Computed values

[r2SCAN+rVV10] OH-terminated α-cristobalite SiO₂(101), 4.9 single SiOH/nm², reaction O-SiMe3* + AlMe2(OiPr) → O-AlMe(OiPr)* + SiMe4 (inhibitor's displacement; following O-H* + SiMe3(NMe2) → O-SiMe3* + HNMe2; the grafted Si is bonded to one O of the surface), A = 1.63 nm² per surface cell: R(Al-O) in the transition-state geometry, new bond = 1.80 angstrom, R(Si-C) in the transition-state geometry, new bond = 2.56 angstrom, R(Si-O) in the transition-state geometry, bond broken = 2.26 angstrom, R(Al-C) in the transition-state geometry, bond broken = 2.02 angstrom, lower bound on the imaginary mode frequency at the first-order saddle point = 195 cm⁻¹